Computed values

Mo2ReSSe5 (Cm, monoclinic), P = 2 GPa | rev-vdW-DF2 | volume: 19.0 Å³/atom